Simulation summary

Q: What does r²SCAN+rVV10 give for the band of the O-H stretch of hydrogen-bonded OH bonded to Si (the higher in wavenumber of 2 such; one mode per cell) at the reacting site before the step In-O-H* + HfCl4 → In-O-HfCl3* + HCl (earlier: InMe3 binds at O-H and loses Me as CH4, then H2O replaces the grafted group's Me with OH, releasing CH4 (twice)) on α-cristobalite SiO2(101) with 4.9 single silanols per nm² (1.6 nm² cell)?
A: The mean length of the stretching bonds is 0.981 Å, the Cartesian force constant between the bond's two atoms (along the bond) is 40.6 eV/Å² and the hydrogen-bond length from H to O is 1.83 Å.